Simulation summary

According to PBEsol, SnNbGe2 [Pmm2] has an average DOS within approximately ±0.2 eV of the Fermi level of 0.377 states/eV per atom and an average electron speed at the Fermi level of 3.531 10⁵ m/s.

According to PBEsol, tetragonal Mn-Sn compound MnSn$_{2}$ [I4/mcm, no. 140] (biaxial ε$_{∥}$ = -1.5%, (100) plane) has an average DOS within approximately ±0.2 eV of the Fermi level of 0.556 states/eV per atom, a spin polarization around the Fermi energy of -33.72 %, a maximum local spin moment of 2.103 μ_B and an average of the two in-plane principal stresses (tension taken as positive) of -3.657 GPa. Experiment gives unstrained MnSn2 (tetragonal, I4/mcm) an ordered moment of 2.3 μB (for Mn, neutron diffraction).

According to r2SCAN, rock-salt InSb [Fm$\bar{3}$m, no. 225] (biaxial ε$_{∥}$ = +1.5%, (001) plane) has an average DOS within approximately ±0.2 eV of the Fermi level of 0.623 states/eV per atom, an average electron speed at the Fermi level of 9.617 10⁵ m/s and an average of the two in-plane principal stresses (tension taken as positive) of 1.624 GPa.

According to SCAN, rhombohedral tin zinc telluride SnZnTe$_{2}$ [R$\bar{3}$m, no. 166] (at 4 GPa) has an average DOS within approximately ±0.2 eV of the Fermi level of 0.308 states/eV per atom and an average electron speed at the Fermi level of 9.201 10⁵ m/s.

According to PBE+rVV10L, ReSSe [P-6m2] has an average DOS within approximately ±0.2 eV of the Fermi level of 0.833 states/eV per atom.

According to SCAN, cubic Cr-Ga-Pb compound Cr$_{6}$GaPb [Pm$\bar{3}$, no. 200] has an average DOS within approximately ±0.2 eV of the Fermi level of 0.736 states/eV per atom.

At the LDA level, Sc [R-3m] shows an average DOS within approximately ±0.2 eV of the Fermi level of 1.706 states/eV per atom and an average electron speed at the Fermi level of 2.188 10⁵ m/s.

At the PBEsol level, tetragonal Fe-Pd-Ni compound Fe$_{2}$PdNi [P4/mmm, no. 123] shows an average DOS within approximately ±0.2 eV of the Fermi level of 0.616 states/eV per atom, a spin polarization around the Fermi energy of -47.68 % and a maximum local spin moment of 2.745 μ_B.

According to PBEsol, PbFe2HfO6 [P4/mmm] (at 6 GPa) has an average DOS within approximately ±0.2 eV of the Fermi level of 0.535 states/eV per atom and a spin polarization around the Fermi energy of -58.79 %.

According to LDA, a 2D sheet of aluminum antimonide AlSb has an average DOS within approximately ±0.2 eV of the Fermi level of 0.448 states/eV per atom.

At the r2SCAN level, hexagonal In-Sn compound InSn [P6$_{3}$/mmc, no. 194] (biaxial ε$_{∥}$ = +1%, (11$\bar{2}$0) plane) shows an average DOS within approximately ±0.2 eV of the Fermi level of 0.538 states/eV per atom, an energy relative to the unstrained structure of 0.760 meV atom⁻¹ and an average of the two in-plane principal stresses (tension taken as positive) of 0.404 GPa.

At the rev-vdW-DF2 level, AlB2-type NbB2 [P6/mmm] (-2% uniaxial strain along [0001]) shows an average DOS within approximately ±0.2 eV of the Fermi level of 0.317 states/eV per atom and an average electron speed at the Fermi level of 8.484 10⁵ m/s.